LDA run on Ti2ZrTe6 (#162) finished: volume per atom = 25.4 Å^3/atom
PBEsol run on Eu2O2S (#164), neutral copper interstitial, 30-atom cell finished: largest displacement of a host atom = 0.287 Å
N12 run on Ti2W (P21/m), (010) surface, 11.2 Å film finished: vacuum work function = 4.04 eV
PET-MAD-S 1.6 (machine-learned potential) run on SnPd8Pt2 (#2), neutral platinum vacancy, 33-atom cell, from the pure elements finished: defect formation enthalpy ΔH_f = 1.45 eV
HSE06 run on In5Rh (#51), lead incorporated on the indium sublattice (site 2 of 4), 1 in 20 finished: substitution energy E_sub = 0.14 eV
HSE06 run on SnPbSe2 (#160), two-dimensional (2D) nanosheet, 1 layer (remark: doubtful) finished: electron affinity (EA) = 4.88 eV
r2SCAN+rVV10 run on Al18Ni3Ti2Ta (#5) (remark: doubtful: it includes the strain energy of another functional's geometry) finished: formation energy from the elements = -0.29 eV per atom
r2SCAN run on SnPdSc (#190) (remark: doubtful) finished: average DOS within approximately ±0.4 eV of the Fermi level = 0.389 states/eV per atom
r2SCAN run on HfBa2Se4 (#139) finished: hole effective mass (harmonic mean over directions) = 0.772 m_0
r2SCAN run on (001)-oriented K2SCl6 surface (#12), 11.1 Å film finished: surface energy per unit area = 0.10 J/m^2
r2SCAN run on V7Si (#139) finished: average DOS within approximately ±0.2 eV of the Fermi level = 1.284 states/eV per atom
r2SCAN+D3(BJ) run on Mn2MgO8 (#164), two-dimensional (2D) nanosheet, 3 layers (remark: doubtful) finished: electron band mass = 3.82 m_0
MACE-MPA-0 (machine-learned potential) run on InIr8 (#139), copper incorporated on the iridium sublattice (next to 2 In and 10 Ir), 1 in 24 finished: substitution energy E_sub = 0.03 eV
optPBE-vdW run on SnInCu (#216), gallium incorporated on the indium sublattice, 12.5% Ga (remark: doubtful) finished: average DOS within approximately ±0.4 eV of the Fermi level = 0.344 states/eV per atom
PBEsol run on copper zinc tin sulphide (Cu2ZnSnS4) (#82), silver incorporated on the zinc sublattice, 1 in 4 finished: theoretical electronic gap between occupied and empty levels = 0.000 eV
PET-OMat-S (machine-learned potential) run on La2Ru3RhGe4 (P-4m2), neutral La vacancy, 30-atom cell, from the pure elements finished: defect formation enthalpy ΔH_f = 3.97 eV
LAK run on Al5InSb6 (#6), germanium incorporated on the aluminum sublattice (site 3 of 5), 1 in 10 (remark: doubtful) finished: net magnetic moment of the simulation cell (spin only) = 0.334 μB, highest spin moment of any atom = 0.050 μB
HSE06 run on (100)-oriented SnAg3Ba surface (#107), 9.9 Å film finished: vacuum work function = 3.45 eV
vdW-DF3-opt1 run on ordered Ba0.5Ca0.5TaO3 (#123), neutral oxygen vacancy (6-fold site), 30-atom cell finished: average DOS within approximately ±0.4 eV of the Fermi level = 0.247 states/eV per atom
r2SCAN run on Co2RhPd12 (C2/m) finished: density ρ = 11.48 g/cm3, mean nearest-neighbour (NN) spacing = 2.677 Å, cell length a = 4.727 Å, length of lattice vector b = 8.191 Å, c-axis lattice parameter = 11.30 Å, conventional unit-cell parameter β = 97.96 °
LDA run on Sn3Ge3Se2Te4 (P1) finished: theoretical largest eigenvalue gap in the neighborhood of the Fermi level = 0.399 eV, theoretical electronic gap between occupied and empty levels = 0.399 eV
PBEsol run on MoNb2TaC2 (#156), nitrogen incorporated on the carbon sublattice (next to 6 Nb), 1 in 8 finished: substitution energy E_sub = -1.24 eV
r2SCAN run on CdLi2SiO4 (#31), bismuth incorporated on the silicon sublattice, 1 in 4 finished: net magnetic moment of the simulation cell (spin only) = 0.999 μB, highest spin moment of any atom = 0.227 μB
PBEsol run on Ca3N2 (P-3m1), (10-11) surface, 8.9 Å film finished: surface energy per unit area = 0.74 J/m^2